[r2SCAN molecular dynamics] Cl-modified Ge(100) (9.4 Cl atoms/nm² added to the clean p(2×2) buckled-dimer surface), recoil ejection of GeCl3 from the surface, kick along the outward normal to the group GeCl3 as a whole, which has 1 Ge-Ge bond to the surface and whose Ge lies 1.39 Å below the highest atom, 1.28 nm² cell at 0 K, one trajectory after a recoil of 2.729 eV (remark: may be off, as the trajectory didn't conserve energy well): force pulling the GeCl3 back (at 34.08 fs) = 1.49 eV/Å, force pulling the GeCl3 back (at 69.81 fs) = 1.51 eV/Å, force pulling the GeCl3 back (at 114.46 fs) = 1.34 eV/Å, force pulling the GeCl3 back (at 185.91 fs) = 0.62 eV/Å, force pulling the GeCl3 back (at 315.41 fs) = 0.24 eV/Å
[r2SCAN] amorphous Ga-Zn oxide (Ga:Zn = 1:2), Ga atom (bonded to 4 O at 1.79 to 1.99 Å), defect-free, quenched sample 6 (remark: such values missed their lab check; a learned potential made the glass): quadrupole coupling C_Q of ⁷¹Ga = 28.3 MHz, field-gradient asymmetry η = 0.45
[ωB97M-V/SMD//B3LYP-D4] cleavage of the SiH2-Si back bond (the Si-Si bond) by aqueous HF and H3O⁺ on an edge of a ten-atom Si cluster capped with H, representing a Si(100) face, 3 further explicit waters, etchant at 1 mol/L, its parts already together, direct path with no adduct (remark: this method missed its lab check): Gibbs energy of the reactant complex relative to the separated reactants (25 °C) = 29.6 kJ/mol, Gibbs energy of the transition state relative to the separated reactants (Si-F forms, Si-Si breaks and 4 H transfers, 25 °C) = 129.0 kJ/mol, Gibbs energy of the product complex relative to the separated reactants (25 °C) = -34.1 kJ/mol
[rev-vdW-DF2] P adsorbed on Si-terminated TaSi2(10-12), 1.0 P atoms/nm², most stable site: largest displacement of a host atom = 0.58 Å, strain energy of the host lattice = 0.49 eV
[DLPNO-CCSD(T)/CBS//B3LYP-D4 plus ωB97M-V/SMD solvation] nucleophilic cleavage of the Si–Br bond in Si(SiH3)3–Br (a cluster model for Si following a halogen etch) by the F⁻ anion in aqueous media, 3 further explicit waters, etchant at 1 mol/L, associative path (remark: this method missed its lab check; the change with temperature is unreliable; rough, as its top isn't a saddle): log10 of the Eyring rate per bond in s⁻¹ (80 °C, 1 mol/L of etchant) = 5.3
[optB88-vdW//rev-vdW-DF2] reaction Mo(CH2CHCH2)Cp(CO)2* → Mo(CH2CCH2)Cp(CO)2* + H* on Mo(321) (remark: the same calculation in rev-vdW-DF2 missed its lab check; an adsorbate's ring lies on the surface, and has nearly left its metal; the barrier may be too low, as DFT didn't follow the whole path; the barrier may be far too high, as the path may not begin at the reactant's lowest pose): activation barrier from the adsorbed reactant = 0.54 eV
[ωB97M-V//PBE0-D3(BJ)] the gas-phase reaction TiEt4 + H2S → TiEt3(SH) + C2H6 (remark: not checked against measurements; the barrier from the reactants' complex may be much higher): activation enthalpy at 298 K (one step, from separated reactants) = 31.2 kJ/mol, Gibbs energy of activation at 298 K and 1 bar (one step, from separated reactants) = 86 kJ/mol, Gibbs energy of activation at 500 K and 1 bar (one step, from separated reactants) = 122 kJ/mol, Gibbs energy of activation at 700 K and 1 bar (one step, from separated reactants) = 157 kJ/mol
[HSE06 ΔSCF on HSE06+D3(BJ) geometries] amorphous HfO2/monolayer WSe2 stack, Hf atom (bonded to 6 O at 1.96 to 2.23 Å; 4.9 Å from the defect's centre; 2.9 Å into the amorphous HfO2 from the interface) at interstitial H (charge +1; 1.7 Å into the amorphous HfO2 from the interface) in a stack (remark: atoms' shifts narrowly missed their lab check; one small model of the interface; includes a wider rearrangement of the stack; the frozen core made Hf's shifts 21% too large in test molecules): core-level Hf 4f binding-energy shift (relative to the same atom without the defect) = 0.10 eV